Calculated properties

| compound | symmetry | case | method | remark | result |
|---|---|---|---|---|---|
| 2H-WSe2 | P63/mmc | N on Se's site next to N on Se's site, 2H polytype, at the measured lattice, charge 0, atom: Se with 3 W at 2.54 to 2.58 Å and 2 N at 3.21 to 3.22 Å, 3.2 Å from the defect | r2SCAN ΔSCF | such values missed their lab check, which had only other elements | ΔEB(Se 3d) relative to the perfect crystal -0.24 eV; initial-state Se 3d binding-energy shift with respect to the pristine crystal -0.19 eV; screening contribution to the Se 3d binding-energy shift with respect to the pristine crystal -0.05 eV |
| diamond cubic Si | Fd-3m | Al on Si's site next to Se on Si's site, charge +1, atom: Se with 3 Si at 2.48 Å and 1 Al at 2.57 Å, part of the defect | r2SCAN ΔSCF | such values missed their lab check, which had only other elements; one k-point can split like atoms by about 0.3 eV; less sure, as charge may have moved towards the hole | ΔEB(Se 3d) relative to Se_Si (q = 0) 0.91 eV; final-state relaxation contribution to the Se 3d BE shift (reference: Se on the Si sublattice at charge 0) 0.22 eV |
| zinc-blende SiGe | F-43m | Se on Si's site, an ordered alloy, charge +2, atom: Se with 4 Ge at 2.58 to 2.59 Å, part of the defect | HSE06 ΔSCF on r2SCAN geometries | such values missed their lab check, which had only other elements; one k-point can split like atoms by about 0.3 eV; less sure, as charge may have moved towards the hole | ΔEB(Se 3d) relative to Se_Si (q = 0) 1.29 eV |
| single-layer WSe2 with an amorphous HfO2 overlayer | - | Se atom (bonded to 3 W at 2.50 to 2.55 Å; 3.1 Å from the defect's centre; 1.7 Å into the monolayer WSe2 from the interface) at a Se vacancy (charge -1; spin moment 1 μB; 1.6 Å into the monolayer WSe2 from the interface) in a stack | HSE06 ΔSCF on HSE06+D3(BJ) geometries | atoms' shifts narrowly missed their lab check; one small model of the interface; the mean of any spin-split line | defect-induced shift in the Se 3d binding energy of the same atom -0.32 eV |